Computed values

perovskite LuGaO3 in Pnma, no. 62
functional: r2SCAN+rVV10
enthalpy of formation: -3.05 eV/atom

Sr3BiS4 in I4/mmm, no. 139
functional: MS0
remark: doubtful: it includes the strain energy of another functional's geometry
enthalpy of formation: -1.75 eV/atom

Zn4Cd6SeSTe8 in P1, no. 1
functional: PET-MAD-S 1.6 (machine-learned potential)
enthalpy of formation: -0.62 eV/atom

Hf2Zn2Ga in Cmmm, no. 65
functional: PET-OMat-S (machine-learned potential)
enthalpy of formation: -0.28 eV/atom